Simulation summary

crystal & symmetry & theory & net moment [μB/atom] \\
\hline
Rb2Ga4O7 & P-31m & r²SCAN & 0.00 \\
tetragonal indium monoselenide (InSe) & I-42d & vdW-DF3-opt2 & 0.00 \\
orthorhombic Mn2NiBaO6 & Cmcm & PBE & 0.00 \\
orthorhombic CuN2I & Pmma & r²SCAN & 0.00 \\